Simulation summary

DFT-r2SCAN run on RbZr2(PO4)3 in R-3c finished: electron density-of-states effective mass = 7.1 m_e, N_C (300 K) = 4.7e+20 cm⁻³, spacing of the two lowest CBs = 0.00 eV, effective mass (holes) = 3.0 m_e, valence-band density-of-states effective mass = 2.9 m_e, effective density of states for holes at T = 300 K = 1.3e+20 cm⁻³